First-principles data

Experimentally, CrB2 (P6/mmm) has a formation enthalpy of -129.8 kJ/mol, or -0.4484 eV/atom (hexagonal). According to DFT (LDA), AlB2-type CrB2 has a formation energy from the elements of -0.38 eV atom⁻¹.
At the r²SCAN+D4 level, Sr2Si5N8 (space group Pmn21) shows a formation energy from the elements of -1.45 eV atom⁻¹.
Experimentally, NbBr5 (monoclinic) has a formation enthalpy of -556 kJ/mol (298 K). According to r²SCAN+D4, NbBr5 (space group P-1) has a formation energy from the elements of -1.02 eV atom⁻¹.
At the r²SCAN+D4 level, ZrSe3 (space group P21/m) shows a formation energy from the elements of -1.24 eV atom⁻¹.